[GGA-PBEsol] Mg₂SnSiN₄ in I4̄2m: C13 = 116.1 GPa, C33 = 235.5 GPa, C44 = 109.0 GPa, Poisson's ratio from the Hill-averaged bulk and shear moduli = 0.286